DFT results

CsPbIrH6 (space group P3m1), lattice parameters set to RbPbIrH6 values / MN15-L / computed lowest direct bandgap 2.819 eV
Cd6ZnSe7 (space group R3m) / B3LYP+SOC / computed lowest direct bandgap 1.584 eV
GeSi5C6 (space group Pmm2) / DD-PBE0 / computed lowest direct bandgap 2.236 eV
CdAl4P4Te (space group R3m) / HSE06 / computed lowest direct bandgap 1.635 eV
Rb2Na2ZrS3Se (space group P1) / SG4 / computed lowest direct bandgap 3.172 eV
LiSr2NSe (space group P4/mmm) / r2SCAN / computed lowest direct bandgap 0.680 eV
Ba3Ga2O6 (space group I4/mmm) / r2SCAN0 / computed lowest direct bandgap 3.940 eV
ordered Sn0.5Ge0.5S0.25Se0.75 (space group R3m), ε_[11-20] = +1.5%, uniaxial / HSE06 / computed lowest direct bandgap 0.438 eV / strain energy per atom 0.942 meV atom⁻¹ / axial stress under uniaxial loading (tensile positive) 0.818 GPa
LiAg4H5 (space group I4/m) / HSE06 (remark: doubtful) / computed lowest direct bandgap 1.666 eV
BaPbWO6 (space group P312), at 6 GPa / LDA / computed lowest direct bandgap 1.400 eV
ordered Hg0.8Zn0.2Se0.4Te0.6 (space group R3m) / LC-ωPBE+SOC / computed lowest direct bandgap 3.748 eV
ordered BCl1.5I1.5 (space group P-6) / HSE06+D3 / computed lowest direct bandgap 4.076 eV
YSeO3F (space group P2_1/m), ε_[100] = +1.5%, uniaxial / GW (G₀W₀@r2SCAN) / computed lowest direct bandgap 6.766 eV
strontium carbonate (space group Ama2) / PBEsol / computed lowest direct bandgap 4.880 eV
ordered Ge0.5Si0.5C (space group R3m), applied [1-100]–[0001] shear of +1.2% / mBEEF / computed lowest direct bandgap 2.424 eV
Na2Li2PtO4 (space group C2/m) / HSE06 / computed lowest direct bandgap 3.507 eV
SnPtS4 (space group Imma) / HSE06 / computed lowest direct bandgap 1.995 eV
BaAg2SiS3Se (space group P1) / HSE06 (remark: doubtful) / computed lowest direct bandgap 2.481 eV
ordered Hg0.25Zn0.75S0.25Se0.75 (space group Cm) / r2SCAN50+SOC / computed lowest direct bandgap 4.027 eV
SrTa2S5O (space group Cm), ε_[001] = -1%, uniaxial / r2SCAN+rVV10 / computed lowest direct bandgap 1.646 eV
barium aluminum tantalate (space group Fm-3m), at 10 GPa / DD-PBE0 / computed lowest direct bandgap 5.577 eV
ordered Ge0.25Si0.75 (space group P-4m2), biaxial ε_∥ = -0.75%, (001) plane / optPBE-vdW / computed lowest direct bandgap 0.821 eV
Be2Cd2SeTe3 (space group Fmm2) / PBEsol / computed lowest direct bandgap 1.342 eV
Cd3PBr2Cl (space group Pm) / HSE06 / computed lowest direct bandgap 2.155 eV